We ran optB88-vdW//r2SCAN+rVV10 on the reaction O-[C4H12NSi]* + MoCp2H2 → O-MoH(C5H5)2* + [C4H12NSi]H (MoCp2H2 = bis(cyclopentadienyl)dihydridomolybdenum) at a full inhibitor layer of bis(dimethylamino)dimethylsilane (bound by SiMe2(NMe2)2 + H* → SiC4H12N* + C2H7N; 2.1 per nm²) on amorphous SiO2 with 4.1 OH per nm² (1.45 nm² cell) (remark: not checked against measurements; one patch of a glass that a learned potential made; the slab has a lower form) and found that its final-state energy with products adsorbed, relative to reactants at infinite separation is 0.54 eV and its reaction energy between isolated reactants and isolated products is 1.25 eV.

We ran r2SCAN ΔSCF on r2SCAN+rVV10 geometries on a Cl atom (bonded to Zr of the surface; accepting 2 H bonds from O) of reacted SiMe3Cl (split into C3H9Si (on O) and Cl (on Zr)) on hydroxylated monoclinic ZrO2(-111) surface (4.5 bridging OH/nm²) (adsorption density 0.75 nm⁻²) (remark: its lab check passed, but had no case like this; other products may be lower) and found that its Cl 2p3/2 XPS peak position on a binding-energy scale zeroed at the adsorbate-free surface's vacuum level and calibrated with one measured line is 202.64 eV.

We ran PBEsol on r2SCAN geometries on a Mo dopant on a Ti site (Mo_{Ti}) in titanium nitride (Ti2N) in P42/mnm (Δμ_i ≤ 0 and vacancy E_f ≥ 0 as the only bounds on the rich limits, no limits from other compounds) (remark: not checked against measurements) and found that its Mo impurity formation energy in the Ti-rich limit, referenced to bulk Mo is 1.25 eV and its Mo impurity formation energy in the N-rich limit, referenced to bulk Mo is -0.96 eV.

We ran B2GP-PLYP-D3(BJ)//ωB97X-D3(BJ) on TaI2⁺ formation from gas-phase TaI3 (e⁻ + TaI3 → TaI2⁺ + I + 2e⁻) (remark: not checked against measurements; includes a large, rough spin-orbit shift; a ground state's spin is unsure) and found that its 0 K thermochemical limit for the reaction is 10.70 eV.

We ran PBEsol on r2SCAN geometries on the recoil ejection of Cl from the surface of clean W(110) surface after addition of 1.2 Cl/nm² (topmost Cl, bonded to 3 W atoms of the slab, initial velocity along the outward normal, 0.85 nm² supercell, T = 0 K) (remark: the same calculation in r2SCAN missed its lab check on differences between elements' cohesive energies) and found that its energy cost of removing a neutral chlorine atom with all atomic positions fixed is 4.59 eV.

We ran transition-state theory on optB88-vdW//r2SCAN+rVV10 on tricarbonyl(trimethylenemethane)ruthenium adsorbed on a full inhibitor layer of (dimethylamino)trimethylsilane (bound by SiMe3(NMe2) + H* → SiC3H9* + C2H7N; 2.7 per nm²) on OH-terminated a-WO3 (4.1 OH/nm²) as a model for tungsten native oxide (1.46 nm² periodic slab model) (remark: not checked against measurements; one patch of a glass that a learned potential made; with estimated vibrations) and found that its base-10 logarithm of the rate constant for desorption of the intact molecule in s⁻¹ at 150 °C is 11.4 and its base-10 logarithm of the rate constant for desorption of the intact molecule in s⁻¹ at 250 °C is 12.6.

We ran LAK on L21 ScPt2Sn (r2SCAN lattice parameters and atomic positions) (remark: the lattice has imaginary phonons at 295 K in one or more functionals) and found that its Sharvin conductance per unit area through the (001) plane is 0.705 ×10¹⁵ S/m², its Sharvin conductance per unit area through the (110) plane is 0.743 ×10¹⁵ S/m² and its Sharvin conductance per unit area through the (111) plane is 0.766 ×10¹⁵ S/m².

We ran DFT (r2SCAN) on the vacancy-H pair (V_{O}–H_{i}) in α-Al2O3 in R-3c (in the q = -1 charge state) (remark: such values missed their lab check) and found that its initial-state O 1s core-level binding energy shift relative to the pristine crystal for an atom 2.4 Å from the defect center is -0.61 eV, its initial-state O 1s core-level binding energy shift relative to the pristine crystal for an atom 2.5 Å from the defect center is -0.37 eV, its initial-state O 1s core-level shift (CLS, binding-energy scale) from the perfect lattice for one atom in the shell 2.6 Å from the defect center, ranked 3rd of the shell's 3 site classes by decreasing value is -0.84 eV, its O 1s BE(defective) − BE(pristine), initial state only, single atom, 2nd highest value of 3 kinds of site at 2.6 Å from the defect centre is -0.41 eV, its O 1s binding energy shift from the defect-free crystal in the initial-state approximation, for one atom 2.6 Å from the defect centre (highest value of 3 site types at this distance) is -0.24 eV and its initial-state O 1s core-level binding energy shift relative to the pristine crystal for an atom 2.7 Å from the defect center is -0.27 eV.

When a dangling bond on a Ga atom back-bonded to two Sb and one O, near the interface between Al2O3 and GaSb(001) terminated by Ga (0.2 Å into the GaSb from interface 1, the upper cation-terminated (001) face of GaSb against Al2O3, total charge 0, reaction: Ga• + H2 → Ga-H + H) is calculated with HSE06 + transition-state theory with a kT/h prefactor (remark: one path at one site in one model; the released atom ends up bonded, not free; the products have a lower arrangement; not checked against measurements), the log10 k_r (s⁻¹, ZPE-corrected, T = 125 °C) is 2.2 and the log10 k_r (s⁻¹, ZPE-corrected, T = 400 °C) is 6.8.

When polar orthorhombic Hf0.5Zr0.5O2 (space group 29) with cation-site Al at 6.25% and compensating O vacancies on 1.56% of the O sublattice (Hf15Zr15Al2O63 SQS supercell, one configuration, matched to the polar phase's (111) plane at +2% biaxial strain, own lowest-energy orientation) is calculated with r2SCAN+rVV10, the ECN of Al is 5.1, the mean bond distance of Al to its bonded neighbours is 1.910 angstrom, the ECN of Hf is 6.5, the mean bond distance of Hf to its bonded neighbours is 2.127 angstrom, the ECN of Zr is 6.4 and the mean bond distance of Zr to its bonded neighbours is 2.137 angstrom.

When the reaction HMe-amd* → Me-amd* + H* on Si-terminated NiSi2(111) (HMe-amd: N,N'-dimethylacetamidine, Me-amd: N,N'-dimethylacetamidinate) is calculated with optB88-vdW//rev-vdW-DF2 (remark: the same calculation in rev-vdW-DF2 missed its lab check), the forward activation barrier from the adsorbed reactant is 0.72 eV and the E_TS − E(gas-phase reactant) is -0.77 eV.

When ZrCp(NMe2)3 adsorbed on Ir(111), with a quarter layer of O in fcc hollows (2×2) (adsorbed without dissociation, 0.98/nm²) is calculated with r2SCAN+rVV10, the deformation energy of the substrate is 0.30 eV, the ΔE_def of the adsorbate is 2.09 eV, the ΔE_int of the deformed adsorbate and slab is -4.80 eV and the nonlocal dispersion component of E_ads is -1.28 eV.

We ran DFT (PBEsol) on Ni diffusion along the Σ5 (210)[001] symmetric tilt grain boundary in fcc Cu (remark: the same calculation in r2SCAN missed its lab check; may depend on the cell's width) and found that its Ni_Cu–V_Cu pair migration barrier along [001] is 0.47 eV.

We ran r2SCAN+rVV10 on isolated Fe atom on free-standing monolayer h-BN with a tetravacancy (one N and its 3 neighbours removed) whose 6 rim sites are occupied by O (landing site, 68 atoms in the sheet supercell) and found that its highest occupied eigenvalue aligned to the electrostatic vacuum potential on the atom's side is -3.47 eV and its E_LUMO vs. vacuum level on the side with the atom is -1.74 eV.

We ran B2GP-PLYP-D3(BJ)//ωB97X-D3(BJ) on gaseous CoF(CO)2 (name: dicarbonylfluorocobalt) (remark: not checked against measurements; the double hybrid and the other functionals disagree; spin-contaminated) and found that its vertical first electron affinity is 0.52 eV.

When H_i defect in amorphous Ga-Zn oxide, cation ratio Ga:Zn = 5:1 is calculated with DD-PBE0 (remark: a learned potential made the glass; leaves out levels buried in the valence band), the σ(occupied KS H level) over sites, q = -1 is 0.20 eV.

We ran ωB97M-V//ωB97X-D3(BJ) on InF3 + HCOOH → In(HCOO)F2 + HF (gas-phase protonolysis) (remark: this method missed its lab check on activation energies; the saddle lies below the separated products) and found that its enthalpic barrier at 298 K from infinitely separated reactants along the singlet reaction path is -93.2 kJ mol⁻¹.

When the band of the Si-H stretch of SiH bonded to three Si (3 modes per cell) at the reacting site after the step AsH3(g) → AsH2* + H* (at two bonded surface atoms (bare Si and bare Si)) on otherwise H-terminated Si(110) (slab model with a cell area of 1.3 nm²) is calculated with r2SCAN+rVV10 (remark: the product may have lower forms), the d_avg of the bonds involved in the stretching mode is 1.493 angstrom and the Cartesian spring constant between the bonded atoms along the internuclear axis is 15.9 eV/Å².

When the reaction Al(CH3CH(CH2)CH3)2* + Co(tmeda)Cl2* → Al(CH3CH(CH2)CH3)2Cl* + Co(tmeda)Cl* on Al/Co-terminated CoAl(110) (tmeda: tetramethylethylenediamine) is calculated with harmonic transition-state theory on RPBE//rev-vdW-DF2 (remark: may include the slab's own magnetism; close to its periodic image, so may depend on the cell's size; no saddle, as the path falls straight to the products), the log10 of the forward reaction rate per site in s⁻¹ at unit coverages and 200 °C is 12.3, the log10 of the forward reaction rate per site in s⁻¹ at unit coverages and 300 °C is 12.2, the log10 of the forward reaction rate per site in s⁻¹ at unit coverages and 400 °C is 12.2 and the log10(k_rev/s⁻¹) at 300 °C, per site at unit coverages is 6.4.

When a Sb dopant on a N site (Sb_{N}) in β-Si3N4 in P63/m (3-fold Si-coordinated N site, mean distance 1.74 Å, total magnetic moment 1 μB for q = +1 and 0 μB for q = 0) is calculated with HISS (remark: it has rearranged away from the named sites; one charge is never the lowest (negative U); such barriers missed their lab check, and real ones can be far lower), the nonradiative electron capture barrier in the Marcus approximation, charge state +1 before capture is 1.83 eV and the Marcus hole-capture barrier, q = 0 is 0.15 eV.

When the oxidation by aqueous H2O2 of the Si–Si bond in silicon modeled as a SiH2(SiH3)–SiH3 cluster (microsolvated by 3 additional H2O, c(etchant) = 1 mol/L, oxidation in multiple steps) is calculated with ωB97M-V/C-PCM//B3LYP-D4 (remark: this method missed its lab check), the overall free-energy barrier ΔG‡ (25 °C, largest climb from the reactants or any earlier minimum) is 144.3 kJ mol⁻¹ and the log10 of the pseudo-first-order Eyring rate constant per bond in s⁻¹ at 25 °C and 1 mol/L etchant is -12.5.

We ran ωB97M-V/SMD//B3LYP-D4 with no outer waters on [Au(C3H4N2)(OH)](aq) (linear, singlet, ligand bound by 1 ring N, protonated at ring N; ligand, in any protonation state: pyrazole) and found that its Au-N(ring) bond order (Wiberg) is 0.39 and its Au–OH Wiberg bond index is 0.43.

When the reaction CH3NH* → CH3N* + H* on Ni/Si-terminated NiSi(111) is calculated with RPBE//rev-vdW-DF2 (remark: not checked against measurements), the ΔE_rxn (species adsorbed separately) is -0.09 eV.

When the reaction Si-F + HCl → Si-Cl + HF of one molecule with one Si-F bond in fluorosilicate glass (SiOF) with 7% F (modelled as Si36F8O68) (at one 1.58 Å bond picked as typical, with the attacked Si bonded to F at 1.58, O at 1.60, O at 1.60 and O at 1.62 Å, and the leaving F to 1 Si) is calculated with r2SCAN on r2SCAN+rVV10 geometries (remark: not checked against measurements; the glass is a bond-switching model), the E(pre-reaction complex) − E(empty glass) − E(free molecule) is -0.22 eV.